DFT results

Q: What does r2SCAN with independent particles and HSE06's gap, where absorption reaches 1 per μm give for zincospiroffite (Zn₂Te₃O₈) (gap: HSE06, wavelength: 589, thickness: 500)?
A: The photon energy at α = 1 × 10⁴ cm⁻¹ is 4.83 eV.